{"formula": "CuAu-ordered Ga₂SbAs", "case": "(110)-plane biaxial strain: +0.8%", "xc": "LDA", "softest optical mode frequency at q = 0 (negative if unstable) [1/cm]": 62.39}
{"formula": "KSnH3", "sg": "Pm-3m", "xc": "LDA", "softest optical mode frequency at q = 0 (negative if unstable) [1/cm]": -1288}
{"formula": "In₂PSb", "sg": "P3m1", "case": "+0.5% [0001] uniaxial strain", "xc": "SevenNet-l3i5 (machine-learned potential)", "softest optical mode frequency at q = 0 (negative if unstable) [1/cm]": 47.74}
{"formula": "magnesium silicide (Mg₂Si)", "sg": "Fm3̄m", "xc": "PET-OMat-S (machine-learned potential)", "softest optical mode frequency at q = 0 (negative if unstable) [1/cm]": 257.0}
{"formula": "TaTiSiGe", "sg": "Pmmm", "xc": "PET-OMat-S (machine-learned potential)", "softest optical mode frequency at q = 0 (negative if unstable) [1/cm]": -35.42}
{"formula": "BiIn₂SbTe₄", "sg": "C2/m", "xc": "PET-MAD-S 1.6 (machine-learned potential)", "softest optical mode frequency at q = 0 (negative if unstable) [1/cm]": 47.84}
{"formula": "KTl2AsO4", "sg": "I-42m", "xc": "LDA", "softest optical mode frequency at q = 0 (negative if unstable) [1/cm]": 50.83}
{"formula": "antifluorite dipotassium oxide", "sg": "Fm3̄m", "case": "+1.6% [111] uniaxial strain", "xc": "PBEsol", "softest optical mode frequency at q = 0 (negative if unstable) [1/cm]": 154.9, "orientationally averaged electronic relative permittivity εr,∞": 3.206, "orientationally averaged refractive index in the long-wavelength limit": 1.791, "refractive index difference ne − no": -0.005}
{"formula": "CuAu-ordered GaAlN₂", "case": "(001)-plane biaxial strain: +2%", "xc": "PBEsol", "softest optical mode frequency at q = 0 (negative if unstable) [1/cm]": 256.8}
{"formula": "PbCs₂GeI₆", "sg": "P4/mmm", "xc": "PET-OMat-S (machine-learned potential)", "softest optical mode frequency at q = 0 (negative if unstable) [1/cm]": -117.8}
{"formula": "intermetallic FeAl₂", "sg": "I4/mmm", "case": "using the RuAl₂ cell parameters", "xc": "MACE-MPA-0 (machine-learned potential)", "softest optical mode frequency at q = 0 (negative if unstable) [1/cm]": 166.4}
{"formula": "cubic indium(III) nitride", "case": "-1.5% [110] uniaxial strain", "xc": "GFN1-xTB (tight binding)", "softest optical mode frequency at q = 0 (negative if unstable) [1/cm]": 426.1}
{"formula": "AlB2-type Zn₂Sc", "case": "under 3 GPa pressure", "xc": "vdW-DF-cx", "softest optical mode frequency at q = 0 (negative if unstable) [1/cm]": 156.5}
{"formula": "PdCo3", "sg": "Pm-3m", "xc": "PBE", "softest optical mode frequency at q = 0 (negative if unstable) [1/cm]": 88.77}
{"formula": "orthorhombic silicon diselenide", "sg": "Ibam", "case": "(100)-plane biaxial strain: +3%", "xc": "LDA", "remark": "doubtful: it relaxed to a cell whose proportions differ from the given one's by over 8%", "softest optical mode frequency at q = 0 (negative if unstable) [1/cm]": 57.06}
{"formula": "indium gallium antimonide (InGaSb₂)", "sg": "P3m1", "case": "(0001)-plane biaxial strain: +2%", "xc": "PBEsol", "softest optical mode frequency at q = 0 (negative if unstable) [1/cm]": 32.54}
{"formula": "Ge4SSe3", "sg": "Pm", "case": "+1.2% uniaxial strain along [100]", "xc": "rVV10", "softest optical mode frequency at q = 0 (negative if unstable) [1/cm]": 28.71}
{"formula": "Mg₂BaPAs", "sg": "P4mm", "xc": "PBE", "softest optical mode frequency at q = 0 (negative if unstable) [1/cm]": 74.23}
{"formula": "Re₂S₃Se", "sg": "P3m1", "xc": "PBE+D3(BJ)", "softest optical mode frequency at q = 0 (negative if unstable) [1/cm]": 28.67}
{"formula": "HgMgSeTe", "sg": "R3m", "xc": "PBE+D3(BJ)", "softest optical mode frequency at q = 0 (negative if unstable) [1/cm]": 17.28}
{"formula": "intermetallic Ni₂GaAl", "sg": "Fm3̄m", "xc": "LDA", "softest optical mode frequency at q = 0 (negative if unstable) [1/cm]": 162.2}
{"formula": "TiHfSiGeO₈", "sg": "Imm2", "xc": "SevenNet-0 (machine-learned potential)", "softest optical mode frequency at q = 0 (negative if unstable) [1/cm]": 79.58}
{"formula": "intermetallic GaZn", "sg": "P4/mmm", "xc": "PET-MAD-S 1.6 (machine-learned potential)", "softest optical mode frequency at q = 0 (negative if unstable) [1/cm]": 66.78}
{"formula": "GaSe", "case": "sheet", "xc": "PBE+D4", "softest optical mode frequency at q = 0 (negative if unstable) [1/cm]": 49.61}